Calculated properties

formula	functional	work of separation [J/m²]	shortest distance across [Å]	interface dipole [eV]
Si(100) deposited on cubic HfO2(110)	r2SCAN+rVV10	1.70	1.66	2.13
ZrS3(001) deposited on BaTe(100)	r2SCAN+rVV10	0.34	3.69	0.36